Computed values

Q: What does r²SCAN give for YThOsGa [Amm2]?
A: The imaginary part of the interband dielectric function at 3 eV is 16 and the imaginary part of the interband dielectric function at 5 eV is 8.7.

Task: estimate the r2SCAN+rVV10 result for Rb6SeBr2Cl2 [C2/m].
Answer: hull distance 69 meV/atom, cohesive energy E_c 3.03 eV atom⁻¹ and density ρ 2.90 g/cm3

Q: What does r²SCAN give for Y₃Au₄Al₄ [Immm]?
A: The reflectivity at 450 nm is 34 %, the reflectivity at 550 nm is 45 %, the reflectivity at 633 nm is 60 % and the reflectivity at 650 nm is 61 %.

Task: estimate the r²SCAN result for Fe₆NiPt [Cmmm].
Answer: lightness (L*) 79, CIELAB a* (+ red, − green) 2, CIELAB b* 3 and chroma C* 3